DFT results

Crystal & Symmetry & Method & Result \\
\hline
WNi$_{4}$Pt$_{3}$ & C2/m & DFT (r2SCAN) & mean Bader charge on tungsten atoms 1.12 e; mean Bader charge on nickel atoms 0.17 e; mean Bader charge on platinum atoms -0.60 e \\
GaMn$_{2}$YSr$_{2}$O$_{7}$ & Ima2, #46 & r2SCAN+U & separation of the two highest valence bands in the VBM spin channel 0.00 eV \\